DFT results

formula & symmetry & functional & remark & energy relative to the composition-weighted average of GeSi2N4 and ZrSi2N4 in their P21/m forms [meV per atom] \\
\hline
monoclinic ZrGeSi4N8 & Pm, No. 6 & DFT-PBEsol & doubtful: the cell and its end members may not have kept one structure & 33.41 \\